We ran r2SCAN+SOC on Ni4Pd3Pt2 in C2/m, #12 and found that its anisotropy constant K is 0.75 MJ/m³, its E_MCA is 0.14 meV per magnetic atom, its magnetic anisotropy field H_K is 3.5 T and its dimensionless magnetic hardness (κ) is 1.78.
When La2Co3NiAs4 in P-4m2, #115 is calculated with r2SCAN+SOC, the anisotropy constant K is -0.10 MJ/m³ and the E_MCA is -0.10 meV per magnetic atom.
We ran r2SCAN+SOC on Fe2Ir9Cu in P4/mmm, #123 and found that its anisotropy constant K is 4.36 MJ/m³ and its E_MCA is 2.2 meV per magnetic atom.
When Sc8CoCu2 in C2/m, #12 is calculated with r2SCAN+SOC, the anisotropy constant K is 0.0043 MJ/m³ and the E_MCA is 0.0059 meV per magnetic atom.
When V2Mn3Ru3 in R3m, #160 is calculated with r2SCAN+SOC, the anisotropy constant K is -0.29 MJ/m³.
When Y2FeCu in Amm2, #38 is calculated with r2SCAN+SOC, the anisotropy constant K is 0.068 MJ/m³ and the E_MCA is 0.037 meV per magnetic atom.
When Cr2RhN in R3m, #160 is calculated with r2SCAN+SOC, the anisotropy constant K is 0.056 MJ/m³ and the E_MCA is 0.0078 meV per magnetic atom.
We ran r2SCAN+SOC on Mg3Co7B2 in R-3m, #166 and found that its anisotropy constant K is -0.31 MJ/m³ and its E_MCA is -0.040 meV per magnetic atom.
We ran r2SCAN+SOC on Mn2RuSn in I-4m2, #119 and found that its anisotropy constant K is 0.14 MJ/m³ and its E_MCA is 0.027 meV per magnetic atom.
We ran r2SCAN+SOC on TaWCo6 in P-6m2 and found that its anisotropy constant K is 0.46 MJ/m³ and its E_MCA is 0.045 meV per magnetic atom.
We ran r2SCAN+SOC on Ti2NbPd9 in P4/mmm, #123 and found that its anisotropy constant K is 0.038 MJ/m³ and its E_MCA is 0.014 meV per magnetic atom.
We ran r2SCAN+SOC on Co2Ni7Pt2 in C2/m and found that its anisotropy constant K is 0.35 MJ/m³, its E_MCA is 0.030 meV per magnetic atom, its magnetic anisotropy field H_K is 0.97 T, its dimensionless magnetic hardness (κ) is 0.74 and its theoretical maximum energy product is 159 kJ/m³.
We ran r2SCAN+SOC on FeRh2Ir9 in P4/mmm, #123 and found that its anisotropy constant K is 0.56 MJ/m³ and its E_MCA is 0.59 meV per magnetic atom.
We ran r2SCAN+SOC on Mn4FeZnN2 in P-6m2, #187 and found that its anisotropy constant K is -0.43 MJ/m³ and its E_MCA is -0.048 meV per magnetic atom.
When VCo6Ga in P4/mmm is calculated with r2SCAN+SOC, the anisotropy constant K is 0.66 MJ/m³, the E_MCA is 0.053 meV per magnetic atom, the magnetic anisotropy field H_K is 1.9 T, the dimensionless magnetic hardness (κ) is 1.04 and the theoretical maximum energy product is 153 kJ/m³.
We ran r2SCAN+SOC on FeN in Pmmn, #59 and found that its anisotropy constant K is 0.28 MJ/m³ and its E_MCA is 0.041 meV per magnetic atom.